Computed values

At the PBEsol level, TaAuCoCd (space group I-4m2) shows an E_f of 0.13 eV per atom.

According to PET-OMat-S (machine-learned potential), Ta3Fe (space group Cmcm, No. 63) has an E_f of 0.00 eV per atom.